DFT results

Crystal; Symmetry; Case; Theory; Remark; Result
ErCoSi; Pnma; -; DFT (r2SCAN); -; "calculated density 8.69 g cm⁻³; E_compound − E_competing phases 25 meV/atom; DOS at the Fermi level 0.65 per eV per atom"
CrVO₂(OH)₂; Pm, no. 6; (001)-oriented surface; r²SCAN+rVV10; -; surface formation energy 0.64 J m⁻²
KAuO2; Cmce; -; DFT (r2SCAN); -; "r2SCAN phonon thermal conductivity in the a direction at 300 K from Boltzmann transport theory 3.99 W/(m K); lattice thermal conductivity along the b axis at 300 K (BTE, r2SCAN) 1.64 W/(m K); c-axis phonon thermal conductivity κ_ph at T = 300 K (Boltzmann transport equation, r²SCAN meta-GGA) 2.25 W/(m K); r2SCAN BTE mean free path Λ_50 at 50% thermal conductivity accumulation at 300 K 22.6 nm; κ_L (avg., isotopically pure, 300 K, r2SCAN-BTE) 2.63 W/(m K); Γ_4ph/Γ_total of heat-carrying phonons at 300 K (r2SCAN, BTE) 13.7 %"
HfTeS; P2/m, no. 10; (201̄)-oriented surface; r²SCAN+rVV10; -; electron work function 5.01 eV
titanium niobium nitride TiNb₄N₁₄; Cmmm, no. 65; -; DFT (r2SCAN); -; cell volume per atom 12.9 A^3/atom
iron chromium titanium oxide Fe₂CrTi₂O₈; Pc, no. 7; -; r²SCAN+U with the gap of HSE06, with independent particles; -; "k (film, λ = 193 nm) 1.25; film refractive index at 193 nm 2.14"
strontium bismuth oxide Sr₂Bi₂O₇; Imma, no. 74; -; DFT (r2SCAN); -; "modulus of rigidity (G) 65 GPa; elastic modulus (E) 165 GPa"
Ti-Ta compound TiTa₇; R3̄m, no. 166; spin-orbit: if heavy; Eliashberg theory (on r²SCAN's linear response, with PBEsol's spin-orbit correction); -; "ξ_0 (clean limit, r2SCAN + any SOC correction) 21 nm; spread of the SC gap Δ(k) over the FS (r2SCAN, incl. any SOC correction) 18 %; r2SCAN λ⟨ω²⟩ with spin-orbit correction where applied 238 meV²"
La-Y compound La₂Y; P6₃/mcm, no. 193; -; DFT-PBEsol; -; bulk modulus B 32 GPa
Li6Mg3CrSi2O12; P1; -; r²SCAN+U; -; computed band gap 2.52 eV
BaW₆Br₃Cl₁₁; P1, no. 1; -; hybrid DFT (HSE06); -; "300 K lattice thermal conductivity (LTC) along a from the Peierls–Boltzmann equation using HSE06 0.27 W/(m K); κ_lat along the b axis at 300 K from the phonon Boltzmann equation in HSE06 0.29 W/(m K); component of the lattice thermal conductivity tensor along c at 300 K (DFT-HSE06, BTE) 0.29 W/(m K); phonon MFP at 50% of cumulative κ_L at 300 K from the HSE06 Boltzmann transport equation 9.8 nm; mean phonon thermal conductivity κ_ph at 300 K for isotopically pure material (Boltzmann transport, HSE06) 0.29 W/(m K); 4ph share of the total scattering rate of heat-carrying phonons at 300 K (HSE06 phonon BTE) 27.5 %"
HfGeS₄; C2/m, no. 12; -; DFT (r2SCAN); -; formation energy per atom -1.02 eV/atom
calcium molybdenum carbide Ca₂Mo₂C₃; C2/m, no. 12; -; DFT-PBEsol; -; "calculated density 4.82 g cm⁻³; E_compound − E_competing phases 159 meV/atom; DOS at the Fermi level 0.50 per eV per atom"
VO(PO₄); Imm2, no. 44; temperature: 300; DFT (r2SCAN); -; c-axis phonon thermal conductivity κ_ph at T = 300 K (Boltzmann transport equation, r²SCAN meta-GGA) 1.58 W/(m K)
Y-Ni-Rh compound Y₅Ni₂Rh₃; R3̄m, no. 166; (101̄4)-oriented surface; DFT (r2SCAN); -; electron work function 3.02 eV
chalcopyrite BeGeN₂; -; (112)-oriented surface; DFT (r2SCAN); may be polar; surface formation energy 3.16 J m⁻²
Rb₂MgGeTe₄; C2/c, no. 15; -; r²SCAN+rVV10; -; bulk modulus B 19 GPa
stannite Cu2CdSiTe4; I-42m; -; HSE06+D3; -; computed band gap 1.42 eV
Ba₆Sr₃Pb₃Cu₆Sn₆Sb₂S₃₂; P1, no. 1; -; hybrid DFT (HSE06); -; formation energy per atom -1.04 eV/atom
ScHf2ZrC4; R-3m; spin-orbit: if heavy; the bands' velocities (r²SCAN, with PBEsol's spin-orbit correction); -; r²SCAN intraband plasma frequency with spin-orbit coupling correction, if any 4.39 eV
iron cobalt phosphide FeCoP₂; P2₁/c, no. 14; -; r²SCAN+DMFT at 600 K with no U on the anions and a fixed double counting, paramagnetic, from the conductivity under 0.5 eV; -; effective plasma frequency ω_p from the DMFT optical spectral weight below 0.5 eV 3.00 eV
Ta₂NbNi₂RuB₄; Pmm2, no. 25; -; DFT-PBEsol; -; cell volume per atom 10.5 A^3/atom
Hf-Bi compound Hf₂Bi; I4/mmm, no. 139; -; r²SCAN+rVV10; -; computed band gap 0.00 eV
trigonal Mg₃Sb₂; -; temperature: 300; derived from AMSET without the carriers' screening of phonons (r²SCAN's bands fitted to HSE06's, with spin-orbit coupling), and from the phonons' Boltzmann equation (r²SCAN); -; p-type zT_max at 900 K with κ_lat extrapolated from 300 K 0.7